With GGA-PBEsol, we obtain for CsOsF6 (R-3m, no. 166) (+1% uniaxial deformation along [1-100], cell otherwise fixed) a largest atomic spin magnetic moment of 2.074 Bohr magnetons.
With AM05, we obtain for Ge3SiC2 (P1, no. 1) (pressure: 5 GPa) a DOS within ~0.2 eV of EF of 0.087 states/eV per atom.
Calculations on As4SeO7 (P-1, no. 2) with rev-vdW-DF2 yield a mean atomic volume of 17.0 Å³/atom.
Calculations on Ni5Cu2Au2 (Immm, no. 71) (+2% isotropic strain within the (001) plane) with GGA-PBEsol yield a d_max from Ni to its first coordination shell of 2.678 Å and a (001) out-of-plane strain of -1.630 %.
Calculations on Sc8BiSbTe6 (Fmm2) (+1% uniaxial strain along [010]) with r²SCAN yield a DOS within ~0.4 eV of EF of 0.619 states/eV per atom, a strain energy Es of 0.675 meV atom⁻¹ and a uniaxial normal stress (compression negative) of 0.693 GPa.
With r²SCAN0, we obtain for Ge6SnTe8 (R-3, no. 148) (under +1.5% shear between [11-20] and [0001]) a calculated minimum direct energy gap of 1.151 eV.
With r²SCAN, we obtain for Pb3In2O5Se (P4/mmm, no. 123) an E_form of -1.26 eV per atom.
With GGA-PBEsol, we obtain for Al2CrTeO8 (Cmmm, no. 65) a calculated band gap Eg of 0.00 eV.
With SOGGA, we obtain for Ag6Au2In (Immm, no. 71) a DOS within ~0.2 eV of EF of 0.276 states/eV per atom.
Calculations on BiS2 (C2/m, no. 12) with PET-OMat-S (machine-learned potential) yield a mean atomic volume of 25.2 Å³/atom.
With r²SCAN, we obtain for Sr2Rh2Pd (Immm, no. 71) a calculated band gap Eg of 0.00 eV.
Calculations on Sc4In2GaN7 (I4mm) (+2.4% uniaxial strain along [001], other dimensions held) with r²SCAN yield a calculated minimum direct energy gap of 0.763 eV.